Computed values

3C-SiC (space group No. 216), Zn atom occupying a Si lattice site, under the most favourable growth conditions for the dopant, Δμ_Zn = 0 eV and Δμ_Si = -0.59 eV relative to the elemental phases | r2SCAN with HSE06 band edges (remark: not checked against measurements) | formation energy (charge -1, Fermi level at VBM) 5.09 eV | formation energy (charge -2, Fermi level at VBM) 6.65 eV | ΔHf (EF = E_VBM + Eg/2) 3.98 eV
amorphous InGaZnO4 of low density (5.53 g/cm³), O atom (neighbours Ga at 2.12 Å (which has 5 O), In at 2.12 Å (6 O), In at 2.17 Å (5 O), In at 2.18 Å (4 O); 3.75 Å from the defect) at an O vacancy holding one H (charge 0; as H on metal; the missing O was bonded to 4 In; nearest metals In at 2.1 Å, In at 2.2 Å, In at 2.6 Å, In at 2.7 Å and Ga at 3.6 Å) | HSE06 on r2SCAN geometries (remark: not checked against measurements; a learned potential made the glass; this form is never the stable one in HSE06) | A_iso(¹⁷O) -35.7 MHz | smallest-magnitude principal component of the oxygen-17 hyperfine interaction -25.7 MHz | intermediate-magnitude principal component of the oxygen-17 hyperfine interaction -25.8 MHz | largest-magnitude principal component of the oxygen-17 hyperfine interaction -55.7 MHz
Ge (space group No. 227), intrinsic Frank partial, Burgers vector 1/3⟨111⟩, line along ⟨110⟩, fault plane (111), core structure: 5/7 ring, with every atom fourfold, dipole array with cores 17 Å apart | dielectric-dependent r2SCAN hybrid on r2SCAN geometries (remark: the same calculation in r2SCAN missed its lab check; the cell has little or no gap, so it may not be converged; an electronic state is unsure; the structures' cores lie at unlike spacings) | excess core energy per unit length over the most stable r2SCAN core structure 0.053 eV/Å
vapor-phase GeH2(AsH3) splitting into neutral GeH2 and AsH3 fragments | r2SCAN-D4//ωB97X-D3(BJ) (remark: not checked against measurements) | D_0 0.82 eV
pristine amorphous Al2O3 surface, ligand transfer O* + NbF5 → O-NbF4* + F*, which hands F to a top Al atom (originally bonded to 3 O), 1.11 nm^2 surface supercell | transition-state theory on HSE06-D3(BJ)//r2SCAN+rVV10 (remark: not checked against measurements; a higher saddle may lie on the way; a ligand has nearly transferred in the adsorbed state; one patch of a glass that a learned potential made; other bonds change too) | log10 of the unimolecular rate constant in s⁻¹ at 150 °C, adsorbed state to transition state 9.1 | log10 of the unimolecular rate constant in s⁻¹ at 250 °C, adsorbed state to transition state 10.0 | log10 of the unimolecular rate constant in s⁻¹ at 350 °C, adsorbed state to transition state 10.6
P4mm BaTiO3(001) slab between two IrO2-terminated SrIrO3(001) electrodes held at the same potential, 17 cation planes with BaO outermost, SrIrO3 (Pm-3m perovskite) strained to the film's in-plane cell, sharp-interface monodomain model | LDA on r2SCAN+rVV10 geometries (remark: the same calculation in r2SCAN+rVV10 missed its lab check; a band edge is near the Fermi level in r2SCAN+rVV10, so carriers may spill into the film; includes any change in the interface's bonding) | ferroelectric modulation of the electron barrier height (polarisation away from minus towards the electrode) 0.69 eV
Si(100)-(2×1) with every dimer capped by one NH2 and one H, the NH2 groups aligned on one side of the row, C atom (in C5H8O2; bonded to 3 H and C; one of 2 alike) of reacted acetylacetone (enol) (inserted into a surface Si-Si bond), 0.85 nm⁻² coverage | r2SCAN ΔSCF on r2SCAN+rVV10 geometries (remark: other products may be lower) | binding energy Eb of the carbon 1s level with respect to the vacuum level of the surface without adsorbates (calibrated to one measured line) 289.42 eV
a-SiO2 with a surface OH coverage of 4.1 per nm², reaction O-H* + RuCpEt(CO)2 → O-Ru(C5H5)(CO)2* + C2H6 (RuCpEt(CO)2 = dicarbonyl(cyclopentadienyl)(ethyl)ruthenium), simulation cell cross-section 1.45 nm² | optB88-vdW//r2SCAN+rVV10 (remark: not checked against measurements; one patch of a glass that a learned potential made; the slab has a lower form) | final-state energy with products adsorbed, relative to reactants at infinite separation -1.66 eV | reaction energy between isolated reactants and isolated products -1.42 eV | desorption energy E_des of the gas-phase product 0.24 eV
otherwise clean Si(111)-2×2 with adatoms, reaction Br* + H* → HBr(g) (recombinative desorption) at an adatom and the nearest rest atom (Si-Br and Ge-H), periodic surface cell, 1.54 nm² | r2SCAN+rVV10 (remark: this method missed its lab check on barriers; the saddle may be that of another motion) | Ea 1.88 eV | reverse barrier from the adsorbed products 0.01 eV | overall reaction barrier, maximum energy rise from any state to a subsequent state, including product desorption 2.27 eV
unsupported 8-cation-layer (011) slab cleaved from ferroelectric o-Hf0.5Zr0.5O2 (Pca21), polar axis c, Hf and Zr in alternate planes, at +3% biaxial strain, bare, faces named by its polarization as cut | r2SCAN+rVV10 (remark: not checked against measurements; the film left that phase as it relaxed, and what it became depends on the search) | average bond length d_avg of O coordinated to 3 metal atoms at the surface with negative polarization charge 2.18 Å | average Bader charge of 3-fold cation-coordinated oxygen at the negatively polarized surface -1.32 e
a 3-atom Cu cluster on monolayer 1T-PtSe2, lowest form found, unreacted with the surface | r2SCAN+rVV10 (remark: this method missed its lab check; rests on an intact structure that is metastable against reacting with the surface) | island binding energy per atom with respect to well-separated adatoms (> 0 if bound) 0.28 eV | adatom detachment energy (one atom, final state an isolated adatom) 0.62 eV | formation energy per metal atom (reference: bulk metal) 1.73 eV | average binding energy per atom of the supported cluster, free-atom reference (positive = bound) 2.41 eV
Mg_3 cluster on the bare TiN(111) surface with Ti as the outermost layer, most stable cluster geometry obtained, surface reaction not included | r2SCAN+rVV10 (remark: this method missed its lab check; the program warned about an electronic state; the slab's magnetism may be an artefact; a cluster changed between flat and heaped in this method; the heaped form may be barely stable, or a saddle) | adatom detachment energy (one atom, final state an isolated adatom) 0.15 eV
MgO, Li atom occupying a Mg lattice site complexed with an O vacancy, energetically preferred configuration in each charge state | HSE06 (remark: not checked against measurements) | relaxation volume ΔV_rel of the 0 charge state 0.9 Å³
vapor-phase conversion of MoO2I2 and CO to MoOI2 and CO2 via oxygen transfer | transition-state theory with Eckart tunneling on ωB97M-V//ωB97X-D3(BJ) (remark: this method missed its lab check on rates; needs a change of spin, so may be far slower) | decadic logarithm of the fraction of reactive collisions for the singlet pathway in the infinite-pressure limit at 100 °C -22.4 | decadic logarithm of the fraction of reactive collisions for the singlet pathway in the infinite-pressure limit at 200 °C -18.6 | decadic logarithm of the fraction of reactive collisions for the singlet pathway in the infinite-pressure limit at 300 °C -16.2 | decadic logarithm of the fraction of reactive collisions for the singlet pathway in the infinite-pressure limit at 400 °C -14.4
gas-phase reaction BH(NMe2)2 → BH(NMe2) + NMe2 | a collision-limit estimate on r2SCAN-D4//PBE0-D3(BJ) (remark: not checked against measurements) | log10 of the upper-bound first-order rate constant (s⁻¹) in the high-pressure limit at 200 °C -27.6 | log10 of the upper-bound first-order rate constant (s⁻¹) in the high-pressure limit at 300 °C -19.3 | log10 of the upper-bound first-order rate constant (s⁻¹) in the high-pressure limit at 400 °C -13.5
gas-phase reaction SiH3(NEt2) → SiH3(NHEt) + C2H4 | ωB97M(2)//PBE0-D3(BJ) (remark: not checked against measurements) | 298 K reaction enthalpy 74.0 kJ/mol